Within binary-encounter-Bethe (BEB) theory on G0W0 levels//ωB97X-D3(BJ), gaseous GaH(NMe2) (name: (dimethylamido)hydridogallium) (remark: not checked against measurements) is found to have an electron energy at the peak of the ionization cross section of 72 eV.
Within binary-encounter-Bethe (BEB) theory on G0W0 levels//ωB97X-D3(BJ), gaseous SrMe2 (name: dimethylstrontium) (remark: not checked against measurements) is found to have an electron energy at the peak of the ionization cross section of 54 eV.
gaseous In(O)Me (name: methyloxoindium) was studied in binary-encounter-Bethe (BEB) theory on G0W0 levels//ωB97X-D3(BJ) (remark: not checked against measurements), where its electron energy at the peak of the ionization cross section equals 80 eV.
gaseous BCl3(SMe2) (name: trichloro(dimethyl sulfide)boron) was studied in binary-encounter-Bethe (BEB) theory on G0W0 levels//ωB97X-D3(BJ) (remark: not checked against measurements), where its electron energy at the peak of the ionization cross section equals 68 eV.
gaseous GeCl2(OtBu) (name: (tert-butoxo)dichlorogermanium) was studied in binary-encounter-Bethe (BEB) theory on G0W0 levels//ωB97X-D3(BJ) (remark: not checked against measurements), where its electron energy at the peak of the ionization cross section equals 72 eV.